First-principles data

Crystal	Case	Method	Remark	Result
gaseous SiF2(OMe)	name: difluoro(methoxo)silicon	ωB97M-V without VV10//ωB97X-D3(BJ)	not checked against measurements	mean static electronic polarizability ⟨α⟩ 6.56 Å³
non-polar Pbcn phase of HfO2 with 3.12% of the cations replaced by Mg and 1.56% of the O sites vacant for charge compensation	in-plane lattice fixed to the polar phase's (001) plane at 0% biaxial strain, most stable orientation of this phase, one Hf31MgO63 special quasirandom structure	DFT-r2SCAN	not checked against measurements	energy relative to the polar orthorhombic Pca2_1 film 50.7 meV per formula unit